DFT results

When trigonal Hf3 O2 S2 Sc1 (P3m1, trigonal) is calculated with SevenNet-0 (machine-learned potential) (remark: doubtful: it relaxed to a cell whose proportions differ from the given one's by over 8%), the formation energy is -1.94 eV per atom.
We ran PET-OMat-S (machine-learned potential) on rhombohedral Al4 Ca1 Cu1 Ge2 (R3̄m, rhombohedral) and found that its bulk modulus is 65 GPa.